DFT results

## InGaZnO4 in the amorphous phase, O atom (bonded to 2 Ga and 1 Zn; 2.97 Å from the defect) at an O vacancy holding one H (charge +1; as H on metal; the missing O was bonded to 2 In, 1 Ga and 1 Zn; nearest metals In at 2.0 Å, Zn at 2.1 Å, Ga at 2.2 Å, In at 2.8 Å and Zn at 3.2 Å)
DFT (r2SCAN) results
remark: not checked against measurements; a learned potential made the glass; without the cell's charged background, about 0.2 eV higher per unit of positive charge; with the core hole its sign may differ
initial-state O 1s binding-energy shift (relative to its element's mean in the defect-free film): 0.60 eV
initial-state O 1s binding-energy shift (relative to the same atom without the defect): 0.00 eV